Q: What does RPBE//rev-vdW-DF2 give for the reaction TaBr5* → TaBr4* + Br* on Si-terminated TaSi2(10-12) precovered with 13.8 H per nm² (1.53 nm² cell) (remark: any barrier to entering the layer is left out)?
A: The saddle-point energy with respect to the gaseous reactant is 0.89 eV.

Q: What does rev-vdW-DF2 give for the reaction Ir(CH2CHCHCH2)(Cp)* → Ir(cyclo[CCHCHCHCH])(CH2CHCHCH2)* + H* on Ir(211) precovered with 7.7 NH per nm² (1.82 nm² cell) (remark: this method missed its lab check on clean surfaces' barriers; any barrier to entering the layer is left out)?
A: The saddle-point energy with respect to the gaseous reactant is -0.77 eV.

Task: estimate the RPBE//rev-vdW-DF2 result for the reaction Ti(N(CH3)2)2Cl2* → Ti(N(CH3)2)Cl2* + N(CH3)2* on Al-terminated Al3Ti(110) precovered with 8.6 Cl per nm² (surface cell area 1.4 nm²) (remark: the surface itself rearranges; the program warned about an electronic state; may include a further rebuilding of the surface; the layer is metastable; only an estimate, as no saddle converged).
Answer: saddle-point energy with respect to the gaseous reactant 3.34 eV

Q: What does rev-vdW-DF2 give for RhCl3* ⟶ RhCl2* + Cl* on a 15.2 nm⁻² H-precovered, Si-terminated RhSi(011) surface (MnP type, b < a < c) (surface cell area 1.58 nm²) (remark: this method missed its lab check on clean surfaces' barriers; the saddle has no imaginary mode on a rigid slab)?
A: The saddle-point energy with respect to the gaseous reactant is -2.91 eV and the transition-state energy relative to that on the clean surface, both referenced to the gas phase is 1.50 eV.

Q: What does r2SCAN+rVV10//rev-vdW-DF2 give for the reaction Rh(EtCp)(cod)* → Rh(cod)* + (EtCp)* on Rh(211) precovered with 7.9 NH per nm² (1.78 nm² cell, cod: 1,5-cyclooctadiene) (remark: the same calculation in rev-vdW-DF2 missed its lab check on clean surfaces' barriers; any barrier to entering the layer is left out; only an estimate, as no saddle converged; the slab's lower magnetic state isn't used)?
A: The saddle-point energy with respect to the gaseous reactant is -0.40 eV.

Task: estimate the RPBE//rev-vdW-DF2 result for the surface reaction N2H4* → NH2NH* + H* over Ru(0001) at a Me-amd coverage of 3.1 per nm² (1.59 nm² cell, Me-amd: N,N'-dimethylacetamidinate) (remark: any barrier to entering the layer is left out).
Answer: saddle-point energy with respect to the gaseous reactant 1.53 eV

Q: What does optB88-vdW//rev-vdW-DF2 give for the reaction N2H4* → NH2NH* + H* on Mo(321) precovered with 6.3 I per nm² (1.11 nm² cell) (remark: the same calculation in rev-vdW-DF2 missed its lab check on clean surfaces' barriers; the barrier may be too high, as the path starts above the reactants' lowest state; any barrier to entering the layer is left out)?
A: The saddle-point energy with respect to the gaseous reactant is -0.68 eV.

Task: estimate the RPBE//rev-vdW-DF2 result for the reaction Al(CH3)2(Cp)* → Al(CH3)(Cp)* + CH3* on Al-terminated NiAl(100).
Answer: saddle-point energy with respect to the gaseous reactant -0.64 eV

Q: What does RPBE//rev-vdW-DF2 give for the reaction Ru(C6H6)(chd)* → Ru(cyclo[CH2CHCHCHCHCH])(C6H6)* + H* on Al-terminated RuAl(100) precovered with 14.9 Al per nm² (1.61 nm² cell, chd: 1,3-cyclohexadiene) (remark: the barrier may be too high, as the path starts above the reactants' lowest state; the layer is metastable; the barrier may be too low, as DFT didn't follow the whole path)?
A: The saddle-point energy with respect to the gaseous reactant is 1.14 eV and the transition-state energy relative to that on the clean surface, both referenced to the gas phase is -0.20 eV.

Q: What does RPBE//rev-vdW-DF2 give for the reaction AlCl3* → AlCl2* + Cl* on Al/Rh-terminated RhAl(110) precovered with 11.9 F per nm² (1.01 nm² cell) (remark: the surface itself rearranges; counts from the reactant's rearranged layer; may include a further rebuilding of the surface; any barrier to entering the layer is left out)?
A: The saddle-point energy with respect to the gaseous reactant is 0.21 eV.

Task: estimate the RPBE//rev-vdW-DF2 result for the reaction Al(dmap)(CH3)2* → Al(CH3)2* + dmap* on Ni(111) (dmap: 1-dimethylamino-2-propoxide) (remark: only an estimate, as no saddle converged; further bonds break past the saddle).
Answer: saddle-point energy with respect to the gaseous reactant 2.09 eV

Task: estimate the r2SCAN+rVV10//rev-vdW-DF2 result for the reaction AlCpI2* → AlCpI* + I* on Al-terminated Ni2Al3(10-11) (remark: the same calculation in rev-vdW-DF2 missed its lab check).
Answer: saddle-point energy with respect to the gaseous reactant -2.61 eV

Task: estimate the rev-vdW-DF2 result for the reaction SiHCl3* → SiHCl2* + Cl* on Si-terminated tetragonal MoSi2(112) precovered with 8.1 CO per nm² (surface cell area 1.24 nm²) (remark: this method missed its lab check on clean surfaces' barriers; the layer has a lower arrangement that the search missed; the barrier may be too high, as the path starts above the reactants' lowest state; the surface itself rearranges; counts from the reactant's rearranged layer; the top may be too high, as its layer is in a higher form than the reactant's; may include a further rebuilding of the surface; a lower path, on which other bonds change too, may exist).
Answer: saddle-point energy with respect to the gaseous reactant 1.21 eV

Q: What does RPBE//rev-vdW-DF2 give for the reaction CoCl2* → CoCl* + Cl* on Si-terminated CoSi2(111) precovered with 9.0 Cl per nm² (1.12 nm² cell) (remark: the saddle has no imaginary mode on a rigid slab; the surface itself rearranges; the layer rearranges into a higher form than its reference, and a lower one may exist; may include a further rebuilding of the surface; any barrier to entering the layer is left out; the saddle is mainly another motion than the bond's breaking)?
A: The saddle-point energy with respect to the gaseous reactant is 1.82 eV.

Task: estimate the RPBE//rev-vdW-DF2 result for the reaction AlH3(N(CH3)3)* → AlH3* + N(CH3)3* on Al/Sc-terminated Al3Sc(111) precovered with 6.9 Cl per nm² (surface cell area 1.16 nm²) (remark: only an estimate, as no saddle converged).
Answer: saddle-point energy with respect to the gaseous reactant 0.41 eV and transition-state energy relative to that on the clean surface, both referenced to the gas phase 0.58 eV

Task: estimate the r2SCAN+rVV10//rev-vdW-DF2 result for the reaction Ti(N(CH3)2)2Cl2* → Ti(N(CH3)2)2Cl* + Cl* on Al-terminated γ-TiAl(110) precovered with 7.3 Cl per nm² (surface cell area 1.37 nm²) (remark: the same calculation in rev-vdW-DF2 missed its lab check on clean surfaces' barriers; the layer has a lower arrangement that the search missed; the saddle has no imaginary mode on a rigid slab; the surface itself rearranges; counts from the reactant's rearranged layer; the top may be too high, as its layer is in a higher form than the reactant's; the search may have missed a lower arrangement of the layer; may include a further rebuilding of the surface; the layer is metastable; any barrier to entering the layer is left out; the slab's lower magnetic state isn't used).
Answer: saddle-point energy with respect to the gaseous reactant -0.51 eV

Task: estimate the RPBE//rev-vdW-DF2 result for the reaction Cu(Me-amd)* → Cu(CH3NC(CH3)NCH2)* + H* on Al-terminated θ-CuAl2(001) precovered with 16.4 H per nm² (1.46 nm² cell, Me-amd: N,N'-dimethylacetamidinate) (remark: the barrier may be too high, as the path starts above the reactants' lowest state; the surface itself rearranges; the layer rearranges into a higher form than its reference, and a lower one may exist; the search may have missed a lower arrangement of the layer; may include a further rebuilding of the surface).
Answer: saddle-point energy with respect to the gaseous reactant -0.51 eV and transition-state energy relative to that on the clean surface, both referenced to the gas phase 1.60 eV

Q: What does r2SCAN+rVV10//rev-vdW-DF2 give for H loss from adsorbed SiH3N(CH3)2 to give SiH2N(CH3)2* and H* on the Co/Si termination of CoSi(100) after preadsorption of 3.4 N(CH3)2/nm² (surface cell area 1.17 nm²) (remark: the same calculation in rev-vdW-DF2 missed its lab check on clean surfaces' barriers; the layer rearranges into a higher form than its reference, and a lower one may exist; the slab's lower magnetic state isn't used)?
A: The saddle-point energy with respect to the gaseous reactant is -1.43 eV and the transition-state energy relative to that on the clean surface, both referenced to the gas phase is 0.82 eV.

Task: estimate the optB88-vdW//rev-vdW-DF2 result for Si3H8* → SiH3SiHSiH3* + H* over Si-terminated NbSi2(10-12) in the presence of 7.8 CH3O per nm² (surface cell area 1.53 nm²) (remark: the same calculation in rev-vdW-DF2 missed its lab check on clean surfaces' barriers; the surface itself rearranges; the barrier may be too low, as DFT didn't follow the whole path).
Answer: saddle-point energy with respect to the gaseous reactant 1.42 eV

Q: What does optB88-vdW//rev-vdW-DF2 give for the reaction Ni(CH2CHCH2)(Cp)* → Ni(CH2CCH2)(Cp)* + H* on Si-terminated NiSi2(111) precovered with 5.2 CH2CHCH2 per nm² (surface cell area 1.15 nm²) (remark: the same calculation in rev-vdW-DF2 missed its lab check on clean surfaces' barriers; the layer has a lower arrangement that the search missed; the surface itself rearranges; counts from the reactant's rearranged layer; the top may be too high, as its layer is in a higher form than the reactant's; the search may have missed a lower arrangement of the layer)?
A: The saddle-point energy with respect to the gaseous reactant is 1.80 eV.

Task: estimate the r2SCAN+rVV10//rev-vdW-DF2 result for the reaction SiH3CH3* → CH3* + SiH3* on Si-terminated C54-TiSi2(111) precovered with 10.3 CH3 per nm² (1.36 nm² cell) (remark: the same calculation in rev-vdW-DF2 missed its lab check on clean surfaces' barriers; the layer has a lower arrangement that the search missed; the surface itself rearranges; counts from the reactant's rearranged layer; may include a further rebuilding of the surface; the barrier may be too low, as DFT didn't follow the whole path).
Answer: saddle-point energy with respect to the gaseous reactant 2.83 eV

Q: What does r2SCAN+rVV10//rev-vdW-DF2 give for SiHCl3(a) → SiCl3(a) + H(a) on Si-terminated Mo3Si(110) predosed to a coverage of 11.8 N atoms/nm² (surface cell area 1.35 nm²) (remark: the same calculation in rev-vdW-DF2 missed its lab check on clean surfaces' barriers; the layer has a lower arrangement that the search missed; the surface itself rearranges; counts from the reactant's rearranged layer; may include a further rebuilding of the surface)?
A: The saddle-point energy with respect to the gaseous reactant is 0.03 eV.

Q: What does optB88-vdW//rev-vdW-DF2 give for the bond scission step IrF6* → IrF5* + F* on the Al/Ir-terminated (110) facet of IrAl at an initial coverage of 7.8 H* per nm² (surface cell area 1.02 nm²) (remark: the same calculation in rev-vdW-DF2 missed its lab check on clean surfaces' barriers; the layer rearranges into a higher form than its reference, and a lower one may exist)?
A: The saddle-point energy with respect to the gaseous reactant is -4.69 eV.

Task: estimate the RPBE//rev-vdW-DF2 result for the reaction Cu(P(CH3)3)(Cp)* → Cu(Cp)* + P(CH3)3* on Cu(111).
Answer: saddle-point energy with respect to the gaseous reactant 0.63 eV